formula	space group	case	theory	remark	result
Gd2Hf2O7	Fd-3m	(211) surface	DFT (r2SCAN)	-	surface energy per unit area 1.87 J m⁻²
ScMgCd14	P4/mmm	-	DFT (r2SCAN)	-	net magnetic moment μ 0.00 μ_B/atom
Re4As5S4	F-43m	-	r2SCAN+rVV10	-	volume per atom 18.6 Å^3/atom
Ca2TiO4	I4/mmm	-	hybrid DFT (HSE06)	-	calculated band gap 3.49 eV
CaMg4Zn2	I4/mmm	-	DFT (r2SCAN)	-	net magnetic moment μ 0.00 μ_B/atom
Sc3AgN	I4/mcm	-	r2SCANh	-	ΔE_f -1.03 eV per atom
ordered In0.75Ga0.25N	P6_3mc	-	DFT (r2SCAN)	-	theoretical density 6.76 g/cc; energy relative to competing phases 22 meV per atom; cohesive energy E_c 3.87 eV per atom
HfTi4N6(131) surface	C2/m	-	DFT (r2SCAN)	-	E_vac − E_F 3.38 eV
stannite Ag2ZnSnTe4(102) surface	-	slab: large	the study of adsorption in HSE06 (starting from r2SCAN+rVV10's structures)	-	CO adsorption energy (HSE06) -0.16 eV
CaIn2S4	Pnma	-	r2SCAN+rVV10	-	lowest antisite pair formation energy 1.58 eV
RuPt15Si8	F-43m	-	DFT (r2SCAN)	-	bulk modulus K 233 GPa
Mn13Al4Ge2Sb2O28	C2/m	-	r2SCAN+U	-	calculated direct band gap 1.79 eV
Pt2Au	P-3m1	-	RPBE	on (0001)	double-layer capacitance (RPBE) 13.8 μF/cm²; DFT-RPBE potential of zero charge (pzc) 0.71 V
AgSn2Se3	Immm	-	r2SCAN+rVV10	-	shear modulus G 24 GPa; Young's modulus of elasticity 65 GPa
Cu7RuV8O32	P1	-	r2SCAN+U+rVV10	-	theoretical density 4.78 g/cc; energy relative to competing phases 100 meV per atom
Y15FeO16(O2)8	Cm	-	DFT (r2SCAN)	the magnetic order is undecided	net magnetic moment μ 0.10 μ_B/atom
Ce2FeO5	Pnma	-	r2SCAN+U	-	volume per atom 14.5 Å^3/atom
Ti4CuGa5	P4/m	-	DFT (r2SCAN)	-	net magnetic moment μ 0.00 μ_B/atom
Ce5Zr3O16	C222	-	DFT (r2SCAN)	-	net magnetic moment μ 0.00 μ_B/atom
Sc3IrO6	R-3	Ir-site Li (Li_Ir)	the study of a defect (r2SCAN, against HSE06's band edges, with one trapped carrier's self-interaction removed)	-	defect formation energy E_f (E_F at midgap, most favorable chemical potentials) -2.20 eV; E_form (lowest-energy defect site, midgap E_F, growth conditions favouring the defect) -2.20 eV
Pd4Sn	Cmmm	-	DFT (r2SCAN)	-	volume per atom 17.4 Å^3/atom
CrTi15N16	Im-3m	-	DFT (r2SCAN)	-	bulk modulus K 294 GPa
Pb11HgSn4Te16	Cm	-	HSEsol	-	net magnetic moment μ 0.00 μ_B/atom
La3NiZn3	Imm2	-	DFT (r2SCAN)	-	volume per atom 24.4 Å^3/atom